DFT results

Compound; Symmetry; Theory; Calculated energy gap [eV]
ordered Rb0.5K0.5O; Imm2, no. 44; an optimally tuned hybrid with spin-orbit coupling; 5.67
monoclinic KOH; P2_1, no. 4; PBE; 3.70